Simulation summary

With harmonic transition-state theory on rev-vdW-DF2, we obtain for the reaction CH2C(CH)OH* → CH2C(CH)O* + H* on Ru(10-11) (remark: this method missed its lab check on barriers) a log10 kf(200 °C) in s⁻¹ of 5.8, a log10 kf(300 °C) in s⁻¹ of 7.1, a log10 kf(400 °C) in s⁻¹ of 7.9 and a log10 of the site-normalized backward rate constant in s⁻¹ at unit coverages, 300 °C of 2.9.
Calculations on the decomposition of adsorbed Mo(C6H6)2 to adsorbed Mo(C6H6) and C6H6 over the molybdenum (110) surface with 1.1 preadsorbed C6H6 per square nanometer (supercell area of 1.75 nm²) with harmonic transition-state theory on rev-vdW-DF2 (remark: this method missed its lab check on clean surfaces' barriers; the barrier may be too high, as the path starts above the reactants' lowest state; a lower path, on which other bonds change too, may exist; the path may rise further; only an estimate, as no saddle converged; may be too fast, as any rise to the separated fragments isn't counted) yield a log10 kf(200 °C) in s⁻¹ of -3.7, a log10 kf(300 °C) in s⁻¹ of -1.0 and a log10 kf(400 °C) in s⁻¹ of 0.9.